hexagonal BN, pair made of interstitial hydrogen and a nitrogen vacancy, at the measured lattice, charge -1, spin 1/2, about Cs symmetry, nucleus: B with 1 H at 1.17 Å and 2 N at 1.43 Å, 2.64 Å from the atom with the most spin by HSE06 hybrid DFT (remark: in a test radical the isotropic part was over 25% off the all-electron value) → A(¹¹B) principal value (smallest in magnitude) 22.5 MHz, boron-11 HFC principal value (second largest in magnitude) 23.0 MHz, largest-magnitude principal value of the ¹¹B hyperfine tensor 30.5 MHz, core spin-polarisation contribution to the ¹¹B Fermi contact term -2.13 MHz